DFT results

r2SCAN predicts that MgNi3P2 (space group Pmmn, no. 59) has an incompressibility of 159 GPa.
r2SCAN predicts that CaSiO3 (space group P21/m) has an incompressibility of 97 GPa. In the lab, CaSiO3 (cubic perovskite, Pm-3m) shows a bulk modulus of 236 GPa (300 K, isothermal, compression).
PBEsol gives Hf2Ni9Ge (space group P4/mmm) an incompressibility of 206 GPa.
r2SCAN+rVV10 gives ScBi (space group P63/mmc, no. 194) an incompressibility of 65 GPa.